First-principles data

| crystal | case | functional | remark | result |
|---|---|---|---|---|
| Si(100)-(2×1), with one NH2 and one H on each dimer, and every NH2 on the same side of the row | tricarbonyl(trimethylenemethane)ruthenium adsorbed, 1.18 nm² cell, gas at 10 Pa | transition-state theory on optB88-vdW//r2SCAN+rVV10 | not checked against measurements | log10(equilibrium coverage) of the molecularly adsorbed species at 250 °C, as a fraction of sites and with reactions neglected -7.8 |
| clean TiN (100) facet | trihydrido(trimethylamine)aluminium adsorbed, 1.16 nm² supercell, gas pressure 10 Pa | transition-state theory on r2SCAN+rVV10 | not checked against measurements; its electronic state is in doubt | log10(equilibrium coverage) of the molecularly adsorbed species at 250 °C, as a fraction of sites and with reactions neglected 0.0 |
| non-crystalline Si3N4 with 4.3 surface NH2 and 4.3 surface NH per square nanometer | tetrakis(dimethylamido)hafnium adsorbed on a full inhibitor layer of pinacolborane (bound by HBpin + H* → BC6H12O2* + H2; 1.7 per nm²), 1.16 nm² supercell, gas pressure 10 Pa | transition-state theory on optB88-vdW//r2SCAN+rVV10 | not checked against measurements; one patch of a glass that a learned potential made; the slab has a lower form; with estimated vibrations | log10(equilibrium coverage) of the molecularly adsorbed species at 250 °C, as a fraction of sites and with reactions neglected -4.7 |
| bare W(110) slab | tetraisopropoxohafnium adsorbed on a full inhibitor layer of butanethiol (bound by BuSH → C4H9S* + ½ H2; 6.1 per nm²), 1.48 nm² supercell, gas pressure 10 Pa | transition-state theory on r2SCAN+rVV10 | not checked against measurements; with estimated vibrations | log10(equilibrium coverage) of the molecularly adsorbed species at 250 °C, as a fraction of sites and with reactions neglected -10.0 |
| model SiOCH: methylated a-SiO2, 2.8 Si-CH3 nm⁻², 1.4 OH nm⁻² | N2H4 adsorbed on a full inhibitor layer of acetic acid (bound by AcOH + OH* → C2H3O2* + H2O; 0.7 per nm²), 1.45 nm² supercell, gas pressure 10 Pa | transition-state theory on optB88-vdW//r2SCAN+rVV10 | r2SCAN+rVV10 missed its lab check on layers' densities and losses; one patch of a glass that a learned potential made; the slab may have a lower form | log10(equilibrium coverage) of the molecularly adsorbed species at 250 °C, as a fraction of sites and with reactions neglected -8.2 |
| bare Ru(0001) | HfCl4 adsorbed on a full inhibitor layer of p-toluidine (bound by toluidine → C7H8N* + ½ H2; 1.9 per nm²), less one molecule per cell,, 1.57 nm² cell, gas at 10 Pa | transition-state theory on r2SCAN+rVV10 | not checked against measurements; with estimated vibrations | log10(equilibrium coverage) of the molecularly adsorbed species at 250 °C, as a fraction of sites and with reactions neglected 0.0 |
| amorphous Al2O3 with 7.2 F per nm² | bis(ethylcyclopentadienyl)ruthenium adsorbed on a full inhibitor layer of aniline (bound by aniline → aniline*; 0.9 per nm²), 1.11 nm² cell, gas at 10 Pa | transition-state theory on rev-vdW-DF2//r2SCAN+rVV10 | not checked against measurements; one patch of a glass that a learned potential made; the slab has a lower form; with estimated vibrations | log10(equilibrium coverage) of the molecularly adsorbed species at 250 °C, as a fraction of sites and with reactions neglected -7.7 |
| hydroxylated rutile SnO2(110), with 4.7 terminal OH and 4.7 bridging OH per nm² | MoO2Cl2 adsorbed, 1.29 nm² cell, gas at 10 Pa | transition-state theory on r2SCAN+rVV10 | not checked against measurements; sensitive to the slab's thickness | log10(equilibrium coverage) of the molecularly adsorbed species at 250 °C, as a fraction of sites and with reactions neglected -4.4 |
| amorphous HfO2 with 6.7 OH/nm² | (cyclopentadienyl)tris(dimethylamido)hafnium adsorbed on a full inhibitor layer of 1-octanethiol (bound by OctSH + OH* → C8H17S* + H2O; 4.2 per nm²), less one molecule per cell,, 1.19 nm² supercell, gas pressure 10 Pa | transition-state theory on HSE06-D3(BJ)//r2SCAN+rVV10 | not checked against measurements; one patch of a glass that a learned potential made; with estimated vibrations | log10(equilibrium coverage) of the molecularly adsorbed species at 250 °C, as a fraction of sites and with reactions neglected -7.8 |
| bare C54 TiSi2(001) surface | H2 adsorbed on a full inhibitor layer of 3-hexyne (bound by hexyne → C6H9* + H*; 2.6 per nm²), 1.57 nm² supercell, gas pressure 10 Pa | transition-state theory on r2SCAN+rVV10 | this method missed its lab check on layers' densities and losses; the slab has a lower form | log10(equilibrium coverage) of the molecularly adsorbed species at 250 °C, as a fraction of sites and with reactions neglected -9.8 |
| bare Cu(100) slab | HfCl4 adsorbed on a full inhibitor layer of butanethiol (bound by BuSH → C4H9S* + ½ H2; 5.9 per nm²), less one molecule per cell,, 1.01 nm² supercell, gas pressure 10 Pa | transition-state theory on r2SCAN+rVV10 | not checked against measurements; the adsorbed precursor has a lower state, perhaps behind a barrier; the reference layer relaxed to a lower form; with estimated vibrations | log10(equilibrium coverage) of the molecularly adsorbed species at 250 °C, as a fraction of sites and with reactions neglected -9.2 |
| native-oxide model for ruthenium consisting of a disordered RuO2 layer on Ru(0001) with 3.8 OH per square nanometre | tricarbonyl(trimethylenemethane)ruthenium adsorbed on a full inhibitor layer of acetylacetone (enol) (bound by Hacac + OH* → C5H7O2* + H2O; 2.5 per nm²), 1.57 nm² supercell, gas pressure 10 Pa | transition-state theory on optB88-vdW//r2SCAN+rVV10 | not checked against measurements; its electronic state is in doubt; one patch of a glass that a learned potential made; with estimated vibrations | log10(equilibrium coverage) of the molecularly adsorbed species at 250 °C, as a fraction of sites and with reactions neglected -3.3 |
| bare Mo(110) slab | MoCl5 adsorbed on a full inhibitor layer of hexanethiol (bound by HexSH → C6H13S* + ½ H2; 5.9 per nm²), less one molecule per cell,, 1.54 nm² supercell, gas pressure 10 Pa | transition-state theory on r2SCAN+rVV10 | not checked against measurements; it binds more strongly between the inhibitors; the adsorbed precursor is ionized, so this holds only at about one per cell; the reference layer relaxed to a lower form; with estimated vibrations | log10(equilibrium coverage) of the molecularly adsorbed species at 400 °C, as a fraction of sites and with reactions neglected -0.5 |
| hydroxylated monoclinic ZrO2(-111), with 4.5 bridging OH per nm² | H2O adsorbed on a full inhibitor layer of ethanol (bound by EtOH + OH* → C2H5O* + H2O; 4.5 per nm²), 1.33 nm² cell, gas at 10 Pa | transition-state theory on r2SCAN+rVV10 | this method missed its lab check on layers' densities and losses | log10(equilibrium coverage) of the molecularly adsorbed species at 250 °C, as a fraction of sites and with reactions neglected -0.7 |
| amorphous MoO3 with 4.1 OH per nm² (a model of molybdenum's native oxide), carrying the product of O-H* + MoO2(acac)2 → O-MoO2(acac)* + Hacac | H2 adsorbed, 1.46 nm² supercell, gas pressure 10 Pa | transition-state theory on rev-vdW-DF2//r2SCAN+rVV10 | not checked against measurements; one patch of a glass that a learned potential made; the precursor's own reaction is doubtful | log10(equilibrium coverage) of the molecularly adsorbed species at 250 °C, as a fraction of sites and with reactions neglected -7.1 |
| amorphous WO3 with 4.1 OH/nm² (native-oxide model for W) after O-H* + MoOF4 → O-MoOF3* + HF | H2 adsorbed, 1.46 nm² supercell, gas pressure 10 Pa | transition-state theory on optB88-vdW//r2SCAN+rVV10 | not checked against measurements; one patch of a glass that a learned potential made; the precursor's own reaction is doubtful | log10(equilibrium coverage) of the molecularly adsorbed species at 250 °C, as a fraction of sites and with reactions neglected -6.3 |
| clean TiC (100) facet | tetrakis(dimethylamido)hafnium adsorbed, 1.21 nm² supercell, gas pressure 10 Pa | transition-state theory on rev-vdW-DF2//r2SCAN+rVV10 | not checked against measurements | log10(equilibrium coverage) of the molecularly adsorbed species at 250 °C, as a fraction of sites and with reactions neglected 0.0 |
| clean CoSi2(111) terminated by a Si-Co-Si trilayer | tetrakis(dimethylamido)hafnium adsorbed on a full inhibitor layer of (dimethylamino)trimethylsilane (bound by SiMe3(NMe2) → SiC5H14N* + H*; 2.7 per nm²), less one molecule per cell,, 1.10 nm² supercell, gas pressure 10 Pa | transition-state theory on optB88-vdW//r2SCAN+rVV10 | not checked against measurements; with estimated vibrations | log10(equilibrium coverage) of the molecularly adsorbed species at 250 °C, as a fraction of sites and with reactions neglected -1.4 |
| amorphous TiO2 with 4.1 OH/nm² | TiCl4 adsorbed on a full inhibitor layer of acetylacetone (enol) (bound by Hacac + OH* → C5H7O2* + H2O; 2.0 per nm²), less one molecule per cell,, 1.46 nm² supercell, gas pressure 10 Pa | transition-state theory on ωB97M-V//r2SCAN+rVV10 | not checked against measurements; a better pose may have been missed; one patch of a glass that a learned potential made; with estimated vibrations | log10(equilibrium coverage) of the molecularly adsorbed species at 250 °C, as a fraction of sites and with reactions neglected -3.3 |
| bare TaN(100), cubic phase, distorted | MoCl5 adsorbed on a full inhibitor layer of bis(dimethylamino)dimethylsilane (bound by SiMe2(NMe2)2 → SiC4H12N* + C2H6N*; 1.3 per nm²), less one molecule per cell,, 1.54 nm² supercell, gas pressure 10 Pa | transition-state theory on r2SCAN+rVV10 | not checked against measurements; its electronic state is in doubt; the ideal slab's distortion is peculiar to this cell; with estimated vibrations | log10(equilibrium coverage) of the molecularly adsorbed species at 400 °C, as a fraction of sites and with reactions neglected 0.0 |
| amorphous InGaZnO4 with 6.9 OH/nm² | MoOCl4 adsorbed, 1.16 nm² supercell, gas pressure 10 Pa | transition-state theory on rev-vdW-DF2//r2SCAN+rVV10 | not checked against measurements; includes a rearrangement of the surface; one patch of a glass that a learned potential made; the adsorbed molecule has a nearly broken bond; the slab has a lower form | log10(equilibrium coverage) of the molecularly adsorbed species at 250 °C, as a fraction of sites and with reactions neglected 0.0 |